Simulation summary

Hf2ON2 (C2/m) was studied in r2SCAN, where its formation energy equals -2.39 eV/atom.